First-principles data

crystal; space group; functional; work function [eV]
tetragonal IrFe3(211) surface; P4/mmm, no. 123; DFT (r2SCAN); 4.45